DFT results

r2SCAN with HSE06 band edges gives Li$_{Zn}$ in ordered ZnTe$_{0.125}$Se$_{0.875}$ (F$\bar{4}$3m) (lattice site 16e (0.62, 0.62, 0.62), growth environment where the defect forms most readily) a formation energy with Fermi level at valence band top (charge +1) of 1.74 eV, a formation energy with Fermi level at valence band top (charge 0) of 1.05 eV and a formation energy with Fermi level at valence band top (charge -1) of 1.15 eV.